Computed values

Ta5WCo4 (space group No. 123) was studied in r²SCAN (remark: doubtful: a missing or small moment may come from starting with too little spin, or none), where its bulk elastic modulus equals 242 GPa.
Mn3Ir13 (space group No. 38) was studied in r²SCAN (remark: not the ground state), where its bulk elastic modulus equals 297 GPa.